Simulation summary

| crystal | symmetry | functional | weighted surface energy of the Wulff shape [J/m2] | Wulff area fraction of the main facet family [%] | flatness of the equilibrium crystal habit | Wulff shape elongation | Wulff shape sphericity Ψ | 5 nm particle formation energy [eV atom⁻¹] |
|---|---|---|---|---|---|---|---|---|
| AlCsTa4Te4 | P4/m, no. 83 | r2SCAN+rVV10 | 0.22 | 93 | 1 | 6.85 | 0.60 | -0.499 |
| RbMgF3 | Cmcm | r2SCAN+rVV10 | 0.38 | 51 | 1.95 | 1.01 | 0.82 | -3.468 |